[r2SCAN meta-GGA] V5Ge3C (space group P6_3/mcm, no. 193), (10-11) face: specific surface energy = 1.99 J/m^2
[r2SCAN meta-GGA] AlB2-type USi2, (10-10) face: specific surface energy = 1.22 J/m^2
[r²SCAN+rVV10] Ho2SnI2 (space group P-3m1, no. 164), (0001) face: specific surface energy = 0.11 J/m^2
[r2SCAN meta-GGA] La4Cu3O4S4 (space group I-42m, no. 121), (116) face: specific surface energy = 0.78 J/m^2
[r2SCAN meta-GGA] Ca3Zn (space group Cmcm), (010) surface: specific surface energy = 0.44 J/m^2
[r2SCAN meta-GGA] Magnéli phase V4O7, (214) face: specific surface energy = 1.18 J/m^2
[r²SCAN+rVV10] In2Ga (space group I4/mcm, no. 140), (312) face: specific surface energy = 0.57 J/m^2
[r²SCAN+rVV10] La3HfO (space group Pm-3m, no. 221), (111) face: specific surface energy = 1.27 J/m^2
[r2SCAN meta-GGA] Bi3GaO6 (space group Cmc2_1, no. 36), (130) face: specific surface energy = 0.43 J/m^2
[r²SCAN+rVV10] In3Te2 (space group R-3m, no. 166), (0001) face: specific surface energy = 0.39 J/m^2
[r²SCAN+rVV10] (XeF2)(N2O4) (space group P-1, no. 2), (111) face: specific surface energy = 0.15 J/m^2
[r2SCAN meta-GGA] ScPtGe (space group Pnma, no. 62), (210) face: specific surface energy = 1.49 J/m^2
[r2SCAN meta-GGA] ZrNb5C6 (space group C2/m, no. 12), (10-1) face: specific surface energy = 1.60 J/m^2
[GGA-PBEsol] La4In2O (space group I4/mmm, no. 139), (103) face: specific surface energy = 0.90 J/m^2
[r2SCAN meta-GGA] orthorhombic ZnSnN2 (space group Pna2_1, no. 33), (120) face: specific surface energy = 1.58 J/m^2
[r2SCAN meta-GGA] Ca2Au7Al3 (space group P-6m2, no. 187), (11-23) face, alternative termination: specific surface energy = 0.80 J/m^2